compound & system & method & remark & result \\
\hline
LaBO$_3$(100) on top of AsS$_2$(100) & - & r2SCAN+rVV10 & - & work of separation (WoS) 0.43 J/m^2; minimum distance across the interface d$_{min}$ 1.86 Å; dipole potential step across the interface -0.72 eV \\
InSb/InGaSb (In fraction 0.875), (001) orientation, at the in-plane lattice constant of InSb & - & HSE06 + spin-orbit coupling & a layer has next to no gap & conduction band offset (In$_{0.875}$Ga$_{0.125}$Sb relative to InSb) -0.064 eV; valence band offset (InSb relative to In$_{0.875}$Ga$_{0.125}$Sb) -0.037 eV; calculated band gap E$_g$ of InSb 0.077 eV; calculated band gap E$_g$ of In$_{0.875}$Ga$_{0.125}$Sb -0.024 eV \\
Pt on CdTe(001) & - & r2SCAN meta-GGA & - & interface energy E$_{int}$ 0.45 J/m^2 \\
orthorhombic SrZrO$_3$(010) on Ge(100) & - & r2SCAN+rVV10 & this method missed its lab check & valence band offset (SrZrO$_3$ relative to Ge) -2.71 eV; conduction band offset (SrZrO$_3$ relative to Ge) 1.21 eV \\
AuSn in contact with GaAs(100) & - & r2SCAN with HSE06 band edges & this method failed its lab check & n-SBH 0.61 eV; p-SBH 0.62 eV \\
NbPtSi on SiGe(110) & - & r2SCAN meta-GGA & - & interface energy E$_{int}$ 1.17 J/m^2 \\
IrO$_2$(101)/Ba$_2$ZnO$_3$(001) Schottky contact & - & r2SCAN+rVV10 with HSE06 band edges & this method failed a lab check: a barrier's change between two metals on one substrate & n-SBH 2.72 eV; p-SBH 1.75 eV \\
SrNb$_2$O$_6$(010) on GaP(110) & - & r2SCAN+rVV10 with HSE06 band edges & - & valence band offset (SrNb$_2$O$_6$ relative to GaP) -3.04 eV; conduction band offset (SrNb$_2$O$_6$ relative to GaP) -0.74 eV \\
NiAl(110) on WSi2(001) (molybdenum disilicide structure) & - & r2SCAN+rVV10 & - & interfacial cleavage energy 3.16 J/m^2; interfacial work of adhesion (bounded above by 2γ of the metal) 3.16 J/m^2; Young contact angle θ$_Y$ 54 °; metal–substrate distance 1.88 Å \\
Pt$_2$Si(101) on top of VNi$_3$(101) & - & r2SCAN+rVV10 & - & work of separation (WoS) 4.19 J/m^2; minimum distance across the interface d$_{min}$ 2.23 Å; CPD 0.19 eV \\
Zr(0001)/Ca-terminated CaZrO$_3$(010) (orthorhombic perovskite type) interface & - & r2SCAN+rVV10 with HSE06 band edges & - & n-SBH 0.73 eV \\
YNiSb(110) on GaSb(110) & - & r2SCAN+rVV10 with HSE06 band edges & - & valence band offset (YNiSb relative to GaSb) 0.33 eV; conduction band offset (YNiSb relative to GaSb) 0.12 eV \\
Pd dopant on the interfacial Co site of the CoSi$_2$(001)/Si(001) contact, sevenfold interface structure & areal density 1.69 × 10¹⁴ cm⁻² & HSE06 hybrid DFT & an idealized interface; the same calculation in r2SCAN failed its lab check & n-type Schottky barrier Φ$_{Bn}$ 0.62 eV; p-type SBH 0.53 eV \\
HfS$_2$(0001) on InGaP$_2$(100) [zincblende (110)] & - & r2SCAN+rVV10 with HSE06 band edges & - & valence band offset (HfS$_2$ relative to InGaP$_2$) -1.29 eV; conduction band offset (HfS$_2$ relative to InGaP$_2$) -1.22 eV \\
WSi$_2$ in contact with Si(110), with interfacial O & - & r2SCAN meta-GGA & - & interface energy E$_{int}$ 0.34 J/m^2 \\
Cr(110)/MgAl$_2$O$_4$(110) Schottky contact & - & r2SCAN+rVV10 with HSE06 band edges & this method failed a lab check: a barrier's change between two metals on one substrate & n-SBH 3.06 eV; p-SBH 4.21 eV \\
hexagonal MoTe$_2$(0001) on La$_4$O$_4$Se$_3$(110) & - & r2SCAN+rVV10 with HSE06 band edges & - & valence band offset (MoTe$_2$ relative to La$_4$O$_4$Se$_3$) -0.19 eV; conduction band offset (MoTe$_2$ relative to La$_4$O$_4$Se$_3$) -1.21 eV \\
YFeO$_3$(110) on top of trigonal SiO$_2$(10$\bar{1}$0) & - & r2SCAN+rVV10 & - & minimum distance across the interface d$_{min}$ 1.64 Å \\
crystalline Pd$_3$Re/a-Al$_2$O$_3$ interface, with 2 O/nm² at the interface & - & r2SCAN with HSE06 band edges & a learned potential made the glass; doubtful & p-SBH 3.336 eV \\
K$_2$O(110) on top of InGaO$_3$(10$\bar{1}$2) & - & r2SCAN+rVV10 & - & work of separation (WoS) 1.07 J/m^2; minimum distance across the interface d$_{min}$ 2.03 Å; dipole potential step across the interface -3.19 eV \\
TbHg(100) on top of AlAs(110) & - & r2SCAN+rVV10 & - & minimum distance across the interface d$_{min}$ 2.73 Å; dipole potential step across the interface -1.06 eV \\
CuBr(110) on top of SrAgP(10$\bar{1}$0) & - & r2SCAN+rVV10 & - & work of separation (WoS) 0.90 J/m^2; minimum distance across the interface d$_{min}$ 2.22 Å; dipole potential step across the interface 1.14 eV \\
Ni$_2$Ga$_3$ in contact with diamond(100) & - & r2SCAN meta-GGA & - & interface energy E$_{int}$ 4.31 J/m^2 \\
CuSbS$_2$(001) on cubic GeTe(111) & - & r2SCAN+rVV10 with HSE06 band edges & - & valence band offset (CuSbS$_2$ relative to GeTe) -0.88 eV; conduction band offset (CuSbS$_2$ relative to GeTe) 0.48 eV \\
NaMgF$_3$(101) on top of Lu$_2$O$_3$(100) & - & r2SCAN+rVV10 & - & work of separation (WoS) 1.36 J/m^2; minimum distance across the interface d$_{min}$ 2.00 Å; dipole potential step across the interface 0.24 eV \\
Nb$_3$Rh in contact with SiGe(110) & - & r2SCAN with HSE06 band edges & this method failed its lab check & n-SBH 0.62 eV; p-SBH 0.41 eV \\
MgEr in contact with β-Ga$_2$O$_3$(001) & - & r2SCAN with HSE06 band edges & this method failed its lab check; 4f levels left out & n-SBH -0.29 eV; p-SBH 4.48 eV \\
Mo$_2$B(101) on top of YPo(100) & - & r2SCAN+rVV10 & - & work of separation (WoS) 2.52 J/m^2; minimum distance across the interface d$_{min}$ 2.54 Å; CPD 0.71 eV \\
Pm-3m Ca3SnO(100) on I4/mmm Ba2SnO4(001) & - & r2SCAN+rVV10 with HSE06 band edges & - & valence band offset (Ca$_3$SnO relative to Ba$_2$SnO$_4$) 5.09 eV; conduction band offset (Ca$_3$SnO relative to Ba$_2$SnO$_4$) 0.91 eV \\
TaPd$_2$ in contact with c-BN(001) & - & r2SCAN with HSE06 band edges & this method failed its lab check & n-SBH 3.01 eV; p-SBH 2.78 eV \\
Cu$_2$HgGeS$_4$(103) on top of ScAl$_3$N$_4$(010) [wurtzite (11-20)] & - & r2SCAN+rVV10 & - & work of separation (WoS) 1.02 J/m^2; minimum distance across the interface d$_{min}$ 1.79 Å; dipole potential step across the interface 1.35 eV \\
HoHg(100) on top of Sr$_3$SiO$_5$(101) & - & r2SCAN+rVV10 & - & minimum distance across the interface d$_{min}$ 2.06 Å; dipole potential step across the interface 1.66 eV \\